Calculations on a Si vacancy near the interface of SiO2 on Si(001) under 1.5% biaxial tension (2.1 Å into the Si from interface 1, at a site bonded to 4 Si) with HSE06 (remark: one site in one model; the defect moves or rebonds away from this site; this method missed its lab check) yield an a_iso (29Si, atom with the most spin, q = +1) of -476.4 MHz. Calculations on P21/c ZrO2 with 18.8% of the cations replaced by Sc, charge-balanced by O vacancies at 4.69% site concentration (stress-free, one quasi-random Zr26Sc6O61 cell) with GGA-PBEsol (remark: not checked against measurements; a more distorted form of the stress-free polar phase is lower) yield an E − E_Pca2_1 of -65.7 meV per formula unit.